First-principles data

Task: estimate the RPBE result for Zn at the Σ5 (310)[001] symmetric tilt grain boundary in fcc Cu (one solute atom per 0.81 nm²) (remark: the same calculation in r2SCAN missed its lab check).
Answer: energy change on moving the solute from a substitutional site in bulk Cu to the most stable segregation site -0.17 eV